First-principles data

Task: estimate the GGA-PBEsol result for the (110) face of tetragonal ordered Ta0.2Nb0.8Mo (P4/mmm, no. 123) (4.5 Å thick).
Answer: DOS within ~0.2 eV of E_F 1.434 states/eV per atom

Q: What does r²SCAN give for cadmium at the silicon position in zinc-blende SiC (1 out of 27)?
A: The total spin moment per cell is 2 Bohr magnetons and the maximum atom-resolved spin moment is 0.198 Bohr magnetons.

Q: What does r²SCAN+rVV10 give for a neutral tantalum-on-silicon antisite (site 2 of 2) in tetragonal LaSi2TaO8 (I-4, no. 82) (periodic cell with 24 atoms)?
A: The total spin moment per cell is 1 Bohr magnetons and the maximum atom-resolved spin moment is 0.230 Bohr magnetons.

Task: estimate the PET-OMAD-S (machine-learned potential) result for hexagonal KBaSb (P6_3/mmc, no. 194).
Answer: volume 37.5 Å³ per atom